Calculated properties

When a (110) slab of β-cobalt aluminide (6.0 Å film) is calculated with GGA-PBE (remark: doubtful: it includes the strain energy of another functional's geometry), the surface energy σ is 2.15 J/m².

When a (001) slab of Ga$_{2}$Al$_{2}$SiO$_{8}$ (C2/m, #12) (14.9 Å film) is calculated with GGA-PBEsol, the surface energy σ is 1.76 J/m².

We ran MACE-MPA-0 (machine-learned potential) on a (11-20) slab of In$_{2}$CS (P3m1, #156) (5.7 Å film) and found that its surface energy σ is 0.60 J/m².

When a (100) slab of TiSi (titanium monosilicide) (Cmmm, #65) (9.1 Å film) is calculated with LDA (remark: doubtful: it includes the strain energy of another functional's geometry), the surface energy σ is 2.03 J/m².